Simulation summary

Crystal & System & Functional & Remark & Energy cost of removing a neutral HfF$_5$ group with both fragment and surface held rigid [eV] \\
\hline
rearranged form of amorphous HfO2 with F, then modified (added HF: 6.7 per nm²) & recoil ejection of HfF5 from the surface, outward-normal kick to the whole HfF$_5$ group incl. shared ligands, 2 Hf-F and 3 F-Hf bonds to the surface, Hf 1.62 Å below the highest atom, 1.19 nm² cell, 0 K & r2SCAN & not checked against measurements; a learned potential made the glass & 12.71 \\